an adlayer of EtCp on Ni/Si-terminated NiSi(010) (axes b < a < c), 1.16 nm² cell by optB88-vdW//rev-vdW-DF2 (remark: not checked against measurements) -> mean formation energy per adsorbate at 0.9 per nm², against CH4(g) and H2(g) 5.23 eV, mean formation energy per adsorbate at 1.7 per nm², against CH4(g) and H2(g) 5.37 eV, mean formation energy per adsorbate at 2.6 per nm², against CH4(g) and H2(g) 5.42 eV, mean formation energy per adsorbate at 3.5 per nm², against CH4(g) and H2(g) 5.80 eV, mean formation energy per adsorbate at 4.3 per nm², against CH4(g) and H2(g) 6.32 eV
amorphous 10:1:1 indium-gallium-zinc oxide, O atom (bonded to 2 In and 1 Ga; 2.41 Å from the defect) at interstitial H (charge +1; as a hydroxyl; nearest metals In at 2.6 Å, In at 2.7 Å, In at 2.7 Å, Ga at 2.9 Å and In at 3.0 Å) by HSE06 on r²SCAN geometries (remark: such values missed their lab check; a learned potential made the glass; the sign means little, as η is near 1) -> nuclear quadrupole coupling constant C_Q of ¹⁷O 4.12 MHz